Simulation summary

[r²SCAN] Sn2CoLa (#63): number of electrons in occupied 5s states per Sn atom = 1.4, occupied Sn 5s band center relative to the Fermi level = -7.48 eV, number of electrons in occupied 5p states per Sn atom = 2.7, occupied Sn 5p band center relative to the Fermi level = -2.71 eV
[r²SCAN+rVV10] La5Co2Te2 (Cmcm): number of electrons in occupied 5d states per La atom = 2.3, occupied La 5d band center relative to the Fermi level = -1.88 eV, number of electrons in occupied 4f states per La atom = 0.2, occupied La 4f band center relative to the Fermi level = -1.60 eV, number of electrons in occupied 3d states per Co atom = 7.8, occupied Co 3d band center relative to the Fermi level = -2.28 eV
[r²SCAN] GaMn6CrN2 (#123): number of electrons in occupied 4p states per Ga atom = 2.9, occupied Ga 4p band center relative to the Fermi level = -3.22 eV, number of electrons in occupied 2p states per N atom = 4.4, occupied N 2p band center relative to the Fermi level = -6.33 eV
[r²SCAN+rVV10] C7H5NO5Pb (#14): number of electrons in occupied 2p states per N atom = 3.6, centre of gravity of the occupied N 2p states with respect to the top of the valence band = -4.47 eV, number of electrons in occupied 1s states per H atom = 0.6, centre of gravity of the occupied H 1s states with respect to the top of the valence band = -6.34 eV, number of electrons in occupied 6s states per Pb atom = 1.9, centre of gravity of the occupied Pb 6s states with respect to the top of the valence band = -5.02 eV